Computed values

Q: What does optPBE-vdW give for B4P3As (P3m1, No. 156) (remark: doubtful: it includes the strain energy of another functional's geometry)?
A: The E_form is -0.29 eV per atom.

Q: What does vdW-DF3-opt2 give for Ba5Zn4Ga (P4/mmm, No. 123)?
A: The average DOS within approximately ±0.2 eV of the Fermi level is 0.744 states/eV per atom.